DFT results

Ni5Al3 (space group P3m1) by EAM (force field) (remark: doubtful: it relaxed to a cell whose proportions differ from the given one's by over 8%) -> Voigt–Reuss–Hill shear modulus 33.91 GPa, Hill-averaged Young's modulus 89.61 GPa, single-crystal elastic constant C11 134.2 GPa, single-crystal elastic constant C12 68.10 GPa, single-crystal elastic constant C13 50.24 GPa, single-crystal elastic constant C33 146.1 GPa [measured: Ni5Al3 (Cmmm): Young's modulus = 196 GPa]
WMnPd4 (space group P4/mmm) by PBEsol+SOC (remark: not the ground state) -> total magnetic moment per atom 0.75 μB per atom
Zr4CuNi (space group I422) by PET-OMat-S (machine-learned potential) -> single-crystal elastic constant C44 32.18 GPa, isotropic Poisson ratio (VRH) 0.431, speed of sound (longitudinal, polycrystalline) 4.346 km/s, aggregate shear-wave velocity V_S 1.517 km/s, θ_D from the mean sound velocity 193.4 K
Co3Pt2Cu (space group C2/m), biaxially strained by -2.25% in the (001) plane by EAM (force field) -> cell volume per atom 12.0 Å³ per atom
36H-carborundum, biaxially strained by -0.75% in the (0001) plane by SG4 -> conduction-band effective mass 0.50 m_e [measured: unstrained SiC (alpha, wurtzite, P63mc): electron mass = 0.6 m_e (300 K)]
Fe3CoN4 (space group P-43m), biaxially strained by +1% in the (001) plane by PET-OMat-S (machine-learned potential) -> strain energy E_s 1.109 meV atom⁻¹, mean in-plane stress σ_∥ (positive = tensile) 1.945 GPa
FeIn3 (space group P4_2/mnm) by PET-OMat-S (machine-learned potential) -> B_0 76 GPa
HfTiZr2O2 (space group P1) by MACE-MPA-0 (machine-learned potential) -> cell volume per atom 15.0 Å³ per atom
MgCd6Se5Te2 (space group R3m) by PET-OMat-S (machine-learned potential) -> formation energy per atom -0.64 eV per atom
ordered SnSe0.5Te0.5 (space group Cm), [100] axis strained uniaxially by -1% by r2SCAN+rVV10 -> length of lattice vector a 11.85 Å, cell length b 4.326 Å, c-axis lattice parameter 4.649 Å, ρ 6.187 g/cm³, mean nearest-neighbour distance 2.797 Å, shortest Te–X distance (X in the first shell) 2.973 Å
NbCo5 (space group Cmmm), spins alternating (100) planes by DFT (PBEsol) -> cell volume per atom 11.0 Å³ per atom
Fe3CoPt4 (space group P4/mmm) by EAM (force field) -> Voigt–Reuss–Hill shear modulus 59.62 GPa, Hill-averaged Young's modulus 163.9 GPa, single-crystal elastic constant C11 325.5 GPa, single-crystal elastic constant C12 148.5 GPa, single-crystal elastic constant C13 198.0 GPa, single-crystal elastic constant C33 234.7 GPa